Q: What does PBE0-D3(BJ)//ωB97X-D3(BJ) give for gas-phase MoCl₅⁺ production via e⁻ + Mo(CF₃)Cl₅ → MoCl₅⁺ + CF₃ + 2e⁻ (remark: not checked against measurements)?
A: The thermochemical threshold energy at 0 K is 9.41 eV.

Task: estimate the B3LYP-D4/C-PCM with no outer waters result for aqueous [SnF(OH)(H2O)2] (seesaw, singlet).
Answer: highest harmonic wavenumber 3823 cm-1

Task: estimate the HSE06 hybrid DFT result for interstitial Ru in monoclinic HfO2 [P21/c] (charge -1, spin 1/2, about C1 symmetry, nucleus: Hf with 7 O at 2.06 to 2.32 Å and 1 Ru at 2.68 Å, 2.68 Å from the atom with the most spin) (remark: this charge is never the stable one).
Answer: net spin on the atom (in its Voronoi cell) 0.015 electrons, net p spin on the atom (in its PAW sphere) 0.001 electrons and net d spin on the atom (in its PAW sphere) 0.008 electrons

Q: What does HSE06 ΔSCF give for an O atom (bonded to 2 Ge at 1.74 to 1.77 Å with an angle of 118°; 4.0 Å into the amorphous GeO2 from the interface) in a stack of GeO₂ on (001)-oriented Ge (remark: atoms' shifts narrowly missed their lab check; one small model of the interface)?
A: The core-level O 1s binding-energy shift (relative to the mean line inside the amorphous GeO2) is -0.15 eV.

Task: estimate the r2SCAN+rVV10 result for the band of the Si-O stretch of O bonded to Hf and Si (the higher in wavenumber of 2 such; one mode per cell) at the reacting site after the step O-H* + O-Hf(NEtMe)3* → (O)2Hf(NEtMe)2* + HNEtMe (earlier: Hf(NEtMe)4 binds at O-H and loses NEtMe as HNEtMe) on a-SiO₂ surface at a coverage of 4.1 OH/nm² (supercell cross-section 1.5 nm²) (remark: one small patch, and a learned potential made the glass; the product may have lower forms).
Answer: mean length of the stretching bonds 1.608 Å, Cartesian force constant between the bond's two atoms (along the bond) 26.9 eV/Å² and share of the named motion in the band 50 %

Q: What does DD-RSH-CAM give for Fᵢ in cubic GaP (remark: a lower state may be missing; this method missed its lab check)?
A: The transition level above valence band (+1/-1) is 0.62 eV and the transition level below conduction band (+1/-1) is 1.69 eV.

Task: estimate the r2SCAN+rVV10//rev-vdW-DF2 result for Ru(cyclo[C(CHCH3)CHCHCHCH])(EtCp) adsorbed on Ru/Si-terminated CsCl-type RuSi(110) (remark: the same calculation in rev-vdW-DF2 missed its lab check).
Answer: formation energy (against Ru(s), CH4(g) and H2(g)) 15.33 eV

Q: What does r2SCAN+rVV10 give for the reaction MoCp2H2 → MoH(C5H5)2* + H* (MoCp2H2 = bis(cyclopentadienyl)dihydridomolybdenum) at a full inhibitor layer of aniline (bound by aniline → C6H6N* + ½ H2; 2.0 per nm²), less one molecule per cell, on bare W(110) (1.48 nm² cell) (remark: not checked against measurements; an unconfirmed saddle)?
A: The transition-state energy (relative to the separated reactants) is -4.64 eV, the activation barrier (from the adsorbed state) is 0.08 eV and the shift of the transition-state energy by the inhibitor (inhibited less uninhibited surface, each at its best site) is 0.42 eV.

Q: What does LAK on r2SCAN geometries give for an O atom (neighbours Zn at 1.97 Å (which has 4 O), Zn at 2.00 Å (4 O), In at 2.14 Å (4 O), In at 2.21 Å (6 O); 3.53 Å from the defect) at an O vacancy holding one H (charge 0; as H on metal; the missing O was bonded to 2 In, 1 Ga and 1 Zn; nearest metals In at 1.7 Å, Zn at 1.9 Å, Ga at 2.5 Å, In at 2.7 Å and Zn at 3.9 Å) in a-InGaZnO (In:Ga:Zn = 1:2:1) (remark: a learned potential made the glass; this form is never the stable one in HSE06)?
A: The net s spin on the atom (in its PAW sphere) is 0.003 electrons and the net p spin on the atom (in its PAW sphere) is 0.028 electrons.

Task: estimate the LC-ωPBE-D3(BJ)/SMD//B3LYP-D4 result for the aqueous cleavage of the Si-O bond of Si(OH)-O at a corner of the cube Si8O12, whose other corners bear H (a cluster model of SiO2) by HF2⁻ (microsolvated by 3 extra waters, 1 mol/L etchant, associative route) (remark: this method missed its lab check; in ωB97M-V/SMD it lies below a neighboring minimum, so is no barrier from that side).
Answer: Gibbs energy of the first transition state relative to the separated reactants (Si-F forms, 25 °C) 18.4 kJ/mol

Task: estimate the transition-state theory on ωB97M(2)//PBE0-D3(BJ) with Lindemann falloff result for the gas-phase reaction Ni(CH2CHCH2)Cp → Ni + cyclo[CH(CH2CHCH2)CHCHCHCH] (remark: the same calculation in ωB97M-V missed its lab check on main-group rates; the saddle lies below the separated products; far from the other functionals; a ground state's spin is unsure; the products need a change of spin).
Answer: log10 of an upper bound on the rate constant in s⁻¹ (300 °C, in 100 Pa of N2) -28.2

Q: What does HSE06 hybrid DFT give for Pca2_1 ZrO₂ with 12.5 cat.% Al filling consecutive cation layers one by one along the a axis and compensating V_O on 3.12% of O sites (variable-cell relaxation to zero stress, Zr₂₈Al₄O₆₂ supercell) (remark: not checked against measurements; the polar phase is strongly distorted)?
A: The calculated band gap (counting any defect levels) is 5.39 eV.